Q: What does r2SCAN+rVV10 on rescaled rev-vdW-DF2 geometries give for H diffusion into the Ru(10-11) surface (1.5 H atoms/nm², from its most stable site up to 2.15 Å deep to that 2.15 to 4.3 Å deep) (remark: the same calculation in rev-vdW-DF2 missed its lab check)?
A: The overall activation energy (no ZPE) is 0.39 eV.

Q: What does BEEF-vdW on rescaled rev-vdW-DF2 geometries give for outward migration of boron at W(110) (1.8 B atoms/nm², from its most stable site up to 2.15 Å deep to that on the surface) (remark: not checked against measurements; a lower route may have been missed)?
A: The overall activation energy (no ZPE) is 1.45 eV.

Task: estimate the ωB97M-V//r2SCAN+rVV10 result for the ligand transfer F* + AlCl3 → Cl* + AlFCl2, which hands Cl to a top Hf atom (originally bonded to 6 F) on (100) facet of HfF4 (1.52 nm² cell) (remark: r2SCAN+rVV10 missed its lab check on barriers; a more strongly bound state lies off this path).
Answer: overall activation barrier including product desorption (maximum energy increase from any state to a subsequent one) 1.99 eV